Calculated properties

According to r2SCAN+rVV10, wurtzite GaN doped with Ge (6.25% of cation sites), charge-compensated by cation vacancies (2.08% of cation sites) (zero stress, one Ga44Ge3N48 special quasirandom structure (SQS), single-domain) (remark: not checked against measurements) has a stiffness coefficient C11 of 350 GPa, a stiffness coefficient C12 of 130 GPa, a stiffness coefficient C13 of 94 GPa, a stiffness coefficient C33 of 387 GPa and a stiffness coefficient C44 of 94 GPa.
At the r2SCAN meta-GGA level, cubic Si (Fd-3m, no. 227) (relaxed shear on the (111) plane in the [11-2] direction at a fixed hydrostatic pressure of −2 GPa, stress and strain measured from equilibrium at that pressure) shows a strain perpendicular to the slip plane at a shear strain of 42% of -1.8 % and a strain perpendicular to the slip plane at a shear strain of 45.5% of -2.4 %.
At the optB86b-vdW level, antiparallel BL ZrSe2 in the AbC AcB → AbC BaC sliding transition (compressive normal stress of 8 GPa across the layers, letters run bottom to top, capital letters denote anions) (remark: not checked against measurements; sensitive to the choice of valence shells) shows an E_barrier for interlayer sliding of 59.45 meV per unit cell, an interlayer slip barrier per unit interface area of 4.848 meV Å⁻² and an ideal interlayer shear strength of 1114 MPa.
At the r2SCAN ΔSCF on r2SCAN+rVV10 geometries level, a surface Al atom (bonded to 3 O, and to Cl of the adsorbate; 0.4 Å above the adsorbate-free surface's top heavy atom) beside intact adsorbed AlMe2Cl on bare (0001) surface of α-Al2O3 (areal coverage of 0.73 per square nanometer) (remark: its lab check passed, but had no case like this) shows an Al 2p3/2 core-level shift with respect to the substrate line of 0.39 eV, an initial-state contribution to the Al 2p3/2 core-level shift relative to the substrate peak of 0.10 eV and a final-state (screening) contribution to the Al 2p3/2 binding energy shift from the substrate line of 0.29 eV.
At the ωB97X-D3(BJ) level, gaseous BaS (name: barium monosulfide) shows a zero-point energy of 0.026 eV and a harmonic vibrational frequency of 426 cm⁻¹.
According to r2SCAN+rVV10, a single layer of SnS-type SnS (at +2% strain along the zigzag axis with the other axis held, uniform polarization reversal at fixed lattice, at the transition state) (remark: not checked against measurements) has a shortest Sn–S interatomic distance for Sn with 5 neighbours of 2.54 Å and a longest Sn-S distance for 5-coordinate Sn of 3.27 Å.
At the DD-RSH-CAM level, a C interstitial in cubic AlAs shows a C–As nearest-neighbour bond length for charge +2 of 1.76 Å, a C–As nearest-neighbour bond length for charge +1 of 1.80 Å, a C–As nearest-neighbour bond length for charge 0 of 1.85 Å, a C–Al nearest-neighbour bond length for charge -1 of 1.95 Å and a C–Al nearest-neighbour bond length for charge -2 of 1.91 Å.
According to r2SCAN+rVV10, a shorted capacitor of wurtzite ZnO (0001) between O-ended RuO2(101) electrodes (8 cation planes thick, rutile RuO2 strained to fit the film, abrupt single-domain model, at the interface that the polarization points toward) (remark: not checked against measurements) has an areal density of Zn(film)–O(electrode) contacts of 11.1 per nm², a shortest distance from a film zinc atom to an electrode oxygen atom of 1.95 Å, an average contact length d_avg from zinc in the film to oxygen in the electrode of 2.06 Å, an areal density of Zn(film)–Ru(electrode) contacts of 11.1 per nm², a shortest distance from a film zinc atom to an electrode ruthenium atom of 2.78 Å and an average contact length d_avg from zinc in the film to ruthenium in the electrode of 3.01 Å.
According to r2SCAN-D4//ωB97X-D3(BJ), the gas-phase dissociative ionization e⁻ + GaH(NEtMe) → GaH + NEtMe⁺ (rearranged) + 2 e⁻ (remark: not checked against measurements) has a thermochemical threshold Eth(0 K) of 7.05 eV.
According to ωB97M-V/SMD//B3LYP-D4 with no outer waters, the aqueous conversion of [MoCl3(OH)2(H2O)]⁻ (octahedral, triplet) to [MoOCl3(H2O)2]⁻ (octahedral, singlet) (reaction balanced with liquid water) (remark: not checked against measurements) has a Gibbs energy change under standard-state conditions at 25 °C of 5.5 kJ mol⁻¹.
According to HSE06 on r2SCAN+rVV10 geometries, antipolar orthorhombic (Pbca) HfO2 with Ce on 12.5% of the cation sites, with the dopants filling adjacent cation planes in turn, normal to the polar phase's c axis (supercell of Hf28Ce4O64, σij = 0 for all components) (remark: not checked against measurements) has an energy difference from the polar Pca2_1 phase, E − E(Pca2_1) of -8.1 meV per formula unit.
According to rev-vdW-DF2, the band of the umbrella of CH3 bonded to Si (2 modes per cell) at the reacting site after the step O-H* + O-SiMe2(NMe2)* → (O)2SiMe2* + HNMe2 (earlier: SiMe2(NMe2)2 binds at O-H and loses NMe2 as HNMe2) on amorphous SiO2 surface carrying 4.1 × 10¹⁴ OH/cm² (cell area 1.5 nm²) (remark: not checked against measurements; one small patch, and a learned potential made the glass; the product may have lower forms) has an infrared intensity per cell for polarization perpendicular to the surface of 28 km/mol.
At the LAK on r2SCAN geometries level, a Zn atom (bonded to 4 O; 3.63 Å from the defect) at an O vacancy (charge +2; the missing O was bonded to 4 In and 1 Zn; nearest metals Zn at 2.2 Å, In at 2.5 Å, In at 2.6 Å, In at 2.7 Å and In at 2.8 Å) in amorphous In-Zn oxide (In:Zn = 5:1) (remark: such values missed their lab check; a learned potential made the glass) shows a zinc-67 quadrupolar coupling C_Q of -18.5 MHz.
According to BEEF-vdW on rescaled rev-vdW-DF2 geometries, substitutional Ta at a top-layer Si site of the Si-terminated C54-TiSi2(111) surface (shortest axis a, longest axis c) (remark: the same calculation in rev-vdW-DF2 missed its lab check on pure metals; the clean surface is partly reconstructed) has a substitution energy of Ta for Si relative to bulk Ta and bulk Si of 1.98 eV and an energy of the impurity at this site relative to the same kind of site 4.4 Å deep (negative means more stable here) of 0.43 eV.
At the CCSD(T)//PBE0-D3(BJ) level, the gas-phase reaction NbF4(SH) → NbF4 + SH (remark: not checked against measurements) shows a bond dissociation energy at 298 K (as an enthalpy) of 268.3 kJ mol⁻¹.
According to ωB97M-V//ωB97X-D3(BJ), the electron-impact fragmentation of HfOCl2 gas into the cation HfOCl⁺ and the atomic anion Cl⁻ (remark: not checked against measurements) has a thermochemical threshold Eth(0 K) of 9.09 eV.